Relaxed structures from a DFT study of Cr on Si's site at the Si core of the 90° Shockley partial in SiC (F-43m)

They can include metastable forms and reference structures, such as a clean host or a free molecule. Learned potentials proposed many of the starting structures, and made any amorphous part.

The defect in the dipole's cell (C288CrSi287, charge -2, net moment 2 μB), relaxed in r2SCAN:
576
Lattice="15.0888 -15.1411 0.0158 16.9147 15.1411 -0.0209 0 0 12.3218" pbc="T T T"
Si 17.461 -12.284 0.011
C 12.053 -10.416 0.011
Si 13.836 -9.777 0.01
C 8.443 -7.881 0.018
C 13.822 -7.884 0.007
Si 15.606 -7.252 0.006
Si 10.241 -7.237 0.007
C 15.643 -5.364 0.006
C 20.925 -5.379 0.006
Si 22.697 -4.786 0.023
Si 6.606 -4.692 0.015
Si 12.09 -4.711 0.003
Si 17.429 -4.731 0.004
C 22.752 -2.899 0.024
C 27.846 -2.918 0.007
C 6.534 -2.81 0.013
C 12.194 -2.823 0.001
C 17.537 -2.844 0
Si 2.883 -2.192 0.009
Si 14.029 -2.197 0.003
C 2.621 -0.306 0.028
C 14.289 -0.314 0.004
Si 0.816 0.322 0.003
C 16.277 2.212 -0.002
C 27.266 2.157 0.005
Si 18.077 2.842 -0.005
Si 29.043 2.83 -0.006
Si 12.804 2.88 -0.002
C 18.154 4.735 0
C 23.549 4.684 0.029
C 12.861 4.754 0.004
Si 25.351 5.335 0.005
Si 9.344 5.376 -0.007
Si 14.624 5.369 0.002
Si 19.949 5.356 0.005
C 9.339 7.238 -0.002
C 14.635 7.251 0.006
C 19.968 7.255 0.002
Si 11.103 7.846 0.021
Si 16.4 7.885 0
Si 21.757 7.891 0.007
C 11.081 9.712 0.047
C 16.364 9.774 -0.004
C 21.733 9.791 -0.004
Si 12.827 10.352 0.006
Si 18.13 10.41 -0.007
C 18.034 12.3 -0.016
Si 14.471 12.906 -0.018
Si 10.843 0.46 0.079
Si 23.54 2.759 0.065
Si 24.521 -2.324 0.171
C 25.056 -0.499 0.606
Cr 8.708 0.381 1.187
C 26.591 -0.495 1.316
C 13.052 -12.936 1.546
Si 14.815 -12.295 1.549
C 14.737 -10.407 1.549
C 20.031 -10.366 1.532
Si 16.506 -9.77 1.548
C 11.13 -7.888 1.548
C 16.49 -7.884 1.546
C 21.775 -7.881 1.539
Si 12.929 -7.251 1.549
Si 18.26 -7.248 1.544
C 12.965 -5.353 1.548
C 18.29 -5.367 1.543
Si 20.063 -4.75 1.546
Si 9.366 -4.654 1.516
Si 14.77 -4.727 1.545
C 20.148 -2.867 1.539
C 14.879 -2.838 1.546
C 9.41 -2.728 1.462
Si 16.692 -2.203 1.539
Si 11.324 -2.145 1.526
C 22.172 -0.38 1.489
C 16.937 -0.317 1.524
Si 18.758 0.312 1.497
Si 30.175 0.312 1.51
C 3.264 2.23 1.532
C 13.639 2.219 1.54
C 18.961 2.202 1.528
C 8.437 2.356 1.509
Si 15.418 2.846 1.539
Si 20.792 2.806 1.533
Si 4.992 2.902 1.516
Si 10.176 2.908 1.536
C 15.494 4.736 1.542
C 20.847 4.712 1.543
C 26.243 4.667 1.539
C 10.222 4.782 1.539
Si 6.701 5.399 1.511
Si 11.984 5.37 1.545
Si 17.273 5.366 1.54
C 17.291 7.26 1.541
Si 13.747 7.868 1.547
Si 19.072 7.892 1.541
C 13.715 9.748 1.548
C 19.043 9.789 1.536
Si 15.464 10.394 1.536
Si 20.826 10.434 1.535
C 15.372 12.28 1.523
Si 17.112 12.931 1.522
C 16.889 14.822 1.516
Si 11.13 -9.802 1.552
Si 23.546 -7.296 1.551
Si 7.546 -7.228 1.561
C 23.541 -5.445 1.559
C 7.551 -5.299 1.552
Si 25.29 -4.84 1.625
C 3.83 -2.809 1.555
Si 21.921 -2.27 1.553
Si 26.964 -2.331 1.554
Si 5.627 -2.144 1.569
C 5.356 -0.255 1.6
C 11.707 -0.291 1.571
Si 3.497 0.344 1.557
Si 13.468 0.329 1.55
Si 26.266 2.729 1.552
Si 22.653 5.332 1.568
C 11.989 7.24 1.557
C 22.668 7.254 1.55
C 25.263 -2.995 1.715
C 24.382 2.109 1.656
Si 23.917 0.234 1.868
C 29.278 -0.337 3.009
Si 21.337 0.271 3.018
Si 27.401 0.265 2.963
Si 7.587 2.958 3.025
C 15.715 -12.926 3.088
Si 17.468 -12.286 3.091
C 12.049 -10.423 3.089
C 17.395 -10.402 3.087
Si 13.833 -9.781 3.087
Si 19.151 -9.76 3.081
C 8.442 -7.885 3.098
C 13.822 -7.888 3.086
C 19.13 -7.886 3.083
Si 15.606 -7.254 3.085
Si 20.894 -7.272 3.081
Si 10.237 -7.228 3.086
C 15.644 -5.367 3.084
C 20.901 -5.414 3.085
C 10.258 -5.306 3.076
Si 22.667 -4.845 3.092
Si 12.079 -4.7 3.087
Si 17.429 -4.732 3.082
Si 6.656 -4.633 3.097
C 22.675 -3.018 3.089
C 27.849 -2.904 3.102
C 12.163 -2.805 3.093
C 17.534 -2.847 3.079
C 6.648 -2.674 3.1
Si 2.873 -2.196 3.087
Si 14.019 -2.19 3.087
Si 19.321 -2.22 3.076
Si 8.618 -2.097 3.056
C 2.629 -0.305 3.081
C 9.14 -0.319 3.073
C 14.288 -0.309 3.099
C 19.547 -0.333 3.055
Si 0.828 0.323 3.067
Si 10.842 0.35 3.1
Si 16.096 0.321 3.079
C 11.02 2.24 3.075
C 16.284 2.212 3.075
C 21.658 2.159 3.096
C 27.242 2.163 3.064
C 5.824 2.355 3.074
Si 18.084 2.84 3.072
Si 29.031 2.82 3.06
Si 12.785 2.85 3.08
C 12.848 4.735 3.085
C 18.16 4.736 3.078
C 23.546 4.683 3.129
C 7.572 4.817 3.058
Si 25.351 5.33 3.087
Si 9.342 5.393 3.071
Si 14.617 5.36 3.082
Si 19.956 5.359 3.082
C 14.63 7.244 3.085
C 9.338 7.252 3.083
C 19.977 7.266 3.08
Si 11.106 7.843 3.102
Si 16.397 7.881 3.081
Si 21.772 7.907 3.086
C 11.091 9.699 3.129
C 16.361 9.771 3.077
C 21.763 9.829 3.077
Si 12.826 10.356 3.094
Si 18.127 10.407 3.073
C 18.028 12.297 3.064
Si 14.466 12.916 3.055
Si 6.042 0.506 3.21
Si 23.529 2.76 3.185
Si 24.355 -2.348 3.267
C 23.846 -0.514 3.73
Si 8.126 0.509 4.3
C 22.305 -0.5 4.403
C 26.734 -0.381 4.547
C 13.037 -12.939 4.621
Si 14.808 -12.3 4.626
C 14.733 -10.41 4.628
C 20.026 -10.36 4.633
Si 11.149 -9.78 4.63
Si 16.503 -9.773 4.626
C 11.14 -7.877 4.625
C 16.487 -7.887 4.625
C 21.774 -7.872 4.626
Si 18.256 -7.251 4.622
Si 23.545 -7.284 4.638
Si 7.544 -7.231 4.639
Si 12.934 -7.247 4.625
C 12.972 -5.354 4.621
C 18.285 -5.373 4.623
C 23.543 -5.427 4.645
C 7.55 -5.305 4.637
Si 20.057 -4.762 4.623
Si 9.369 -4.67 4.634
Si 14.773 -4.727 4.623
C 20.134 -2.889 4.62
C 3.807 -2.83 4.624
C 9.407 -2.76 4.645
C 14.885 -2.841 4.62
Si 21.903 -2.326 4.611
Si 26.959 -2.273 4.632
Si 16.695 -2.202 4.618
Si 5.58 -2.144 4.628
C 16.938 -0.317 4.615
Si 3.425 0.336 4.641
Si 13.446 0.335 4.646
Si 18.738 0.316 4.6
Si 30.154 0.309 4.568
C 3.252 2.23 4.622
C 13.644 2.221 4.622
C 18.95 2.207 4.615
C 8.434 2.329 4.57
Si 15.424 2.844 4.617
Si 20.773 2.821 4.62
Si 26.336 2.808 4.637
Si 4.98 2.91 4.62
Si 10.194 2.901 4.602
C 15.496 4.735 4.621
C 20.84 4.722 4.627
C 26.278 4.711 4.622
C 10.214 4.77 4.612
Si 22.646 5.342 4.649
Si 6.696 5.408 4.599
Si 11.983 5.367 4.626
Si 17.275 5.364 4.619
C 11.987 7.236 4.639
C 17.291 7.257 4.62
C 22.664 7.259 4.631
Si 13.747 7.864 4.627
Si 19.071 7.887 4.62
C 13.717 9.741 4.628
C 19.038 9.781 4.614
Si 15.463 10.395 4.615
Si 20.818 10.424 4.614
C 15.37 12.286 4.601
Si 17.112 12.932 4.601
C 16.889 14.824 4.58
Si 25.299 -4.828 4.684
C 25.278 -2.975 4.74
Si 11.3 -2.146 4.652
C 5.169 -0.281 4.674
C 11.616 -0.266 4.691
C 24.556 2.142 4.741
Si 24.987 0.26 4.953
C 7.8 -0.286 6.002
Si 21.51 0.262 6.048
Si 8.322 -2.138 6.106
C 19.635 -0.335 6.1
C 29.361 -0.34 6.125
Si 27.567 0.263 6.081
C 21.69 2.16 6.137
C 5.869 2.26 6.148
Si 7.587 2.938 6.111
C 7.574 4.796 6.135
Si 9.342 5.386 6.149
C 18.03 12.299 6.146
Si 14.471 12.907 6.143
C 15.705 -12.927 6.169
Si 17.456 -12.284 6.17
C 12.053 -10.417 6.171
C 17.391 -10.396 6.168
Si 13.836 -9.778 6.17
Si 19.145 -9.738 6.162
C 8.443 -7.883 6.179
C 13.823 -7.885 6.167
C 19.133 -7.865 6.164
Si 15.607 -7.252 6.166
Si 10.243 -7.243 6.168
Si 20.903 -7.248 6.164
C 15.644 -5.364 6.165
C 20.924 -5.375 6.168
C 10.277 -5.339 6.157
Si 22.697 -4.784 6.183
Si 6.603 -4.694 6.174
Si 12.093 -4.715 6.163
Si 17.429 -4.73 6.163
C 22.752 -2.898 6.185
C 27.846 -2.918 6.168
C 6.522 -2.805 6.17
C 12.201 -2.828 6.16
C 17.538 -2.843 6.159
Si 2.876 -2.194 6.171
Si 14.037 -2.197 6.162
Si 19.333 -2.217 6.152
C 2.611 -0.307 6.186
C 14.31 -0.315 6.163
Si 0.81 0.322 6.161
Si 16.099 0.322 6.151
Si 6.041 0.361 6.183
C 16.284 2.213 6.158
C 27.266 2.157 6.166
C 11.076 2.347 6.156
Si 18.081 2.843 6.155
Si 23.54 2.758 6.226
Si 29.043 2.83 6.154
Si 12.828 2.895 6.16
C 18.156 4.736 6.161
C 23.549 4.684 6.19
C 12.869 4.764 6.166
Si 25.351 5.333 6.167
Si 14.631 5.375 6.163
Si 19.95 5.356 6.166
C 9.338 7.244 6.16
C 14.637 7.255 6.167
C 19.968 7.255 6.164
Si 11.103 7.849 6.18
Si 16.401 7.887 6.161
Si 21.757 7.89 6.168
C 11.081 9.714 6.208
C 16.364 9.775 6.157
C 21.731 9.79 6.158
Si 12.827 10.353 6.166
Si 18.129 10.41 6.154
Si 24.521 -2.323 6.332
Si 10.925 0.496 6.281
C 25.057 -0.499 6.767
Si 8.824 0.505 7.32
C 26.591 -0.494 7.477
C 9.415 -2.739 7.615
C 8.45 2.32 7.631
C 13.05 -12.936 7.707
Si 14.813 -12.295 7.711
C 14.736 -10.406 7.71
C 20.025 -10.36 7.691
Si 11.131 -9.805 7.713
Si 16.504 -9.769 7.708
C 11.132 -7.893 7.71
C 16.489 -7.884 7.707
C 21.772 -7.876 7.7
Si 12.93 -7.254 7.709
Si 23.544 -7.293 7.712
Si 7.546 -7.229 7.721
Si 18.259 -7.246 7.705
C 12.969 -5.358 7.707
C 18.29 -5.366 7.704
C 23.54 -5.443 7.72
C 7.552 -5.298 7.71
Si 9.373 -4.662 7.672
Si 14.773 -4.729 7.706
Si 20.063 -4.748 7.707
C 20.148 -2.865 7.7
C 3.822 -2.813 7.717
C 14.884 -2.84 7.706
Si 21.92 -2.269 7.715
Si 26.965 -2.33 7.715
Si 11.344 -2.152 7.683
Si 16.697 -2.202 7.699
Si 5.609 -2.14 7.73
C 22.171 -0.379 7.65
C 11.767 -0.299 7.738
C 16.946 -0.317 7.685
Si 3.472 0.344 7.721
Si 13.51 0.325 7.714
Si 18.762 0.313 7.658
Si 30.174 0.312 7.671
C 3.253 2.231 7.692
C 13.653 2.22 7.701
C 18.963 2.202 7.689
Si 26.266 2.729 7.713
Si 15.428 2.847 7.701
Si 20.793 2.807 7.694
Si 4.976 2.911 7.676
Si 10.203 2.943 7.687
C 15.498 4.737 7.703
C 20.848 4.712 7.704
C 26.244 4.665 7.701
C 10.219 4.796 7.7
Si 22.654 5.332 7.729
Si 6.693 5.407 7.671
Si 11.989 5.377 7.705
Si 17.276 5.367 7.702
C 11.989 7.243 7.718
C 17.292 7.26 7.702
C 22.668 7.254 7.711
Si 13.748 7.87 7.708
Si 19.072 7.892 7.702
C 13.714 9.749 7.71
C 19.041 9.788 7.697
Si 15.463 10.394 7.698
Si 20.823 10.433 7.697
C 15.371 12.28 7.685
Si 17.111 12.931 7.684
C 16.886 14.822 7.677
Si 25.29 -4.839 7.786
C 5.306 -0.256 7.765
C 24.382 2.109 7.818
C 25.263 -2.995 7.876
Si 23.917 0.234 8.029
C 9.119 -0.279 9.028
Si 27.401 0.264 9.124
C 15.712 -12.926 9.25
C 17.392 -10.4 9.248
Si 13.833 -9.781 9.249
Si 19.148 -9.757 9.243
C 13.823 -7.889 9.248
C 19.129 -7.884 9.244
Si 15.606 -7.254 9.247
Si 20.893 -7.271 9.243
Si 10.239 -7.231 9.246
C 15.645 -5.366 9.246
C 20.901 -5.412 9.247
C 10.262 -5.311 9.232
Si 12.085 -4.706 9.245
Si 17.429 -4.731 9.244
C 12.174 -2.812 9.249
C 17.535 -2.846 9.241
Si 14.03 -2.192 9.247
Si 19.322 -2.22 9.239
Si 8.614 -2.1 9.187
C 2.617 -0.305 9.247
C 19.548 -0.332 9.218
C 29.278 -0.337 9.171
Si 0.822 0.323 9.231
Si 10.884 0.343 9.24
Si 16.109 0.321 9.244
Si 21.338 0.271 9.18
C 11.018 2.237 9.219
C 16.288 2.212 9.239
C 27.242 2.163 9.226
C 5.811 2.365 9.223
Si 12.791 2.85 9.237
Si 18.086 2.841 9.234
Si 29.031 2.819 9.222
Si 7.574 2.951 9.177
C 12.848 4.734 9.244
C 18.161 4.737 9.239
C 7.575 4.808 9.203
Si 25.351 5.33 9.248
Si 9.34 5.397 9.236
Si 14.619 5.36 9.243
Si 19.957 5.36 9.244
C 14.63 7.244 9.246
C 9.337 7.253 9.244
C 19.978 7.267 9.241
Si 16.397 7.881 9.242
Si 21.773 7.908 9.247
C 16.361 9.771 9.238
C 21.765 9.832 9.237
Si 18.126 10.407 9.235
C 18.027 12.296 9.226
Si 14.465 12.916 9.217
Si 17.463 -12.284 9.253
C 12.05 -10.424 9.251
C 8.443 -7.884 9.258
Si 22.666 -4.844 9.254
Si 6.657 -4.631 9.255
C 22.675 -3.018 9.25
C 27.848 -2.904 9.263
C 6.651 -2.665 9.251
Si 2.871 -2.195 9.252
C 14.31 -0.311 9.265
Si 6.011 0.513 9.347
C 21.659 2.16 9.258
Si 23.53 2.76 9.347
C 23.547 4.683 9.29
Si 11.106 7.844 9.264
C 11.09 9.699 9.291
Si 12.826 10.356 9.256
Si 24.355 -2.347 9.429
C 23.846 -0.514 9.892
Si 8.116 0.506 10.353
C 22.305 -0.5 10.565
C 26.734 -0.381 10.709
Si 30.153 0.309 10.732
C 8.428 2.321 10.7
C 16.888 14.824 10.745
C 13.037 -12.939 10.784
Si 14.808 -12.3 10.789
C 14.733 -10.41 10.79
C 20.027 -10.359 10.792
Si 11.148 -9.779 10.792
Si 16.503 -9.772 10.789
C 11.139 -7.875 10.787
C 16.487 -7.887 10.788
C 21.776 -7.878 10.783
Si 18.257 -7.252 10.785
Si 23.545 -7.286 10.801
Si 7.546 -7.228 10.799
Si 12.934 -7.247 10.787
C 12.971 -5.354 10.784
C 18.285 -5.374 10.786
C 23.543 -5.429 10.806
C 7.553 -5.3 10.795
Si 20.057 -4.763 10.785
Si 25.299 -4.828 10.846
Si 9.373 -4.664 10.782
Si 14.773 -4.728 10.786
C 20.134 -2.89 10.782
C 3.817 -2.825 10.784
C 14.885 -2.842 10.785
C 9.424 -2.748 10.772
Si 21.903 -2.326 10.773
Si 26.959 -2.274 10.793
Si 11.309 -2.156 10.803
Si 16.695 -2.202 10.782
Si 5.598 -2.13 10.794
C 5.167 -0.269 10.826
C 11.608 -0.278 10.827
C 16.94 -0.318 10.783
Si 3.425 0.341 10.801
Si 13.442 0.333 10.799
Si 18.739 0.316 10.765
C 3.251 2.233 10.781
C 13.636 2.218 10.781
C 18.95 2.207 10.778
Si 15.42 2.843 10.778
Si 20.773 2.822 10.782
Si 26.337 2.808 10.799
Si 4.98 2.913 10.781
Si 10.184 2.893 10.758
C 15.494 4.734 10.782
C 20.841 4.723 10.788
C 26.278 4.711 10.784
C 10.213 4.764 10.769
Si 22.647 5.344 10.81
Si 6.7 5.399 10.759
Si 11.98 5.362 10.787
Si 17.274 5.364 10.78
C 11.986 7.233 10.799
C 17.29 7.257 10.781
C 22.666 7.261 10.792
Si 13.746 7.863 10.788
Si 19.071 7.888 10.781
C 13.716 9.74 10.789
C 19.04 9.783 10.775
Si 15.463 10.394 10.777
Si 20.821 10.428 10.776
C 15.37 12.285 10.763
Si 17.112 12.932 10.763
C 25.277 -2.975 10.901
C 24.556 2.142 10.903
Si 24.987 0.26 11.115
C 7.807 -0.353 11.942
Si 8.341 -2.131 12.23
Si 21.51 0.262 12.21
Si 27.566 0.263 12.242
C 15.709 -12.926 12.331
C 17.394 -10.396 12.33
Si 19.149 -9.741 12.326
C 19.135 -7.867 12.326
Si 20.905 -7.253 12.324
C 10.271 -5.328 12.317
Si 19.333 -2.218 12.314
C 19.635 -0.336 12.263
C 29.36 -0.34 12.287
Si 16.087 0.322 12.314
Si 6.084 0.366 12.316
C 21.69 2.16 12.299
C 5.872 2.26 12.301
C 11.048 2.321 12.31
Si 7.601 2.912 12.285
C 7.577 4.786 12.29
